## La6Si2O3N6(010) in P-1
HSE06, as a correction to r²SCAN+rVV10 results
remark: about 0.6 eV less on a face of like energy
IP (HSE06, most stable facet): 2.88 eV
electron affinity χ calculated with HSE06: 1.98 eV

## CaCdIn(OH)S3(0001) in R-3m
HSE06, as a correction to r²SCAN+rVV10 results
IP (HSE06, most stable facet): 7.39 eV
electron affinity χ calculated with HSE06: 5.32 eV

## ordered AgInTe0.5S1.5(001) in C2
HSE06, as a correction to r²SCAN+rVV10 results
remark: from the mean of two faces 0.5 eV apart
IP (HSE06, most stable facet): 6.07 eV
electron affinity χ calculated with HSE06: 4.67 eV

## RaSi2O5(100) in Pnma
HSE06, as a correction to r²SCAN results
IP (HSE06, most stable facet): 5.89 eV
electron affinity χ calculated with HSE06: -0.39 eV

## ordered Li2Hg0.5Cd0.5SnS4(001) in P-4
HSE06, as a correction to r²SCAN+rVV10 results
remark: from the mean of two faces 0.9 eV apart; about 1.5 eV more on a face of like energy; a learned potential puts a cut that couldn't be used 0.09 J/m² lower
IP (HSE06, most stable facet): 5.87 eV
electron affinity χ calculated with HSE06: 2.88 eV

## HgZn8(OH)Se8Cl in P21/m, (001) surface
HSE06, as a correction to r²SCAN+rVV10 results
IP (HSE06, most stable facet): 7.25 eV
electron affinity χ calculated with HSE06: 5.25 eV

## Rb2MgO2(110) in Ibam
HSE06, as a correction to r²SCAN results
remark: about 1.0 eV more on a face of like energy
IP (HSE06, most stable facet): 2.07 eV
electron affinity χ calculated with HSE06: -1.84 eV

## NiSc2RuTe2(110) in I-42d
HSE06, as a correction to r²SCAN+rVV10 results
IP (HSE06, most stable facet): 3.47 eV
electron affinity χ calculated with HSE06: 2.76 eV

## TlBO3(10-14) in R-3c
HSE06, as a correction to r²SCAN+rVV10 results
IP (HSE06, most stable facet): 7.92 eV
electron affinity χ calculated with HSE06: 5.60 eV

## Cd2GeS4(101) in I-42m
HSE06, as a correction to r²SCAN+rVV10 results
IP (HSE06, most stable facet): 7.20 eV
electron affinity χ calculated with HSE06: 3.99 eV